DFT results

* In4Ga3AlSb8 [P-4m2]: evGW@r²SCAN calculated minimum direct energy gap 0.693 eV
* CdAl4As4S [R3m, rhombohedral], -0.75% isotropic strain within the (0001) plane: DFT (LDA) calculated minimum direct energy gap 1.523 eV
* CaSnP2O8 [C2/m, monoclinic]: hybrid DFT (HSE06) calculated band gap 5.53 eV
* Co3Al2Ge2 [Immm, orthorhombic], -0.5% isotropic strain within the (100) plane: hybrid DFT (HSE06) average volume per atom 12.4 Å3/atom
* CaLiScIn [F-43m]: DFT (PBEsol) heat of formation -0.25 eV atom⁻¹
* Cs3KSe2 [P-4m2, tetragonal], constrained to the Cs3KS2 lattice: DFT (r2SCAN) average nearest-neighbour interatomic distance 3.452 Å, mean Se-site bond distance (CN = 8) 3.470 Å
* LiYSTe [P3m1, trigonal]: HISS calculated band gap 2.87 eV
* CaMgSeS [Amm2]: MACE-MPA-0 (machine-learned potential) lowest zone-centre optic mode frequency (negative when imaginary) -130.8 cm^-1
* K4H2ClBr [P2/m, monoclinic], +3% biaxial (001) strain at constant perpendicular cell length: hybrid DFT (HSE06) calculated band gap 4.46 eV
* Rh2Pd3 [I4/mmm]: SOGGA electronic density of states near the Fermi level (within about 0.2 eV) 1.802 states/eV per atom
* In2GaAlP4 [Cm]: r²SCAN+D3(BJ) calculated band gap 1.67 eV; vs experiment: Al0.25Ga0.25In0.5P (alloy, F-43m): band gap = 2.25 eV (disordered alloy, at direct-indirect crossover composition)
* Nb3Mo3Ge2Si [P-62m, hexagonal]: r²SCAN+SOC electronic density of states near the Fermi level (within about 0.2 eV) 0.361 states/eV per atom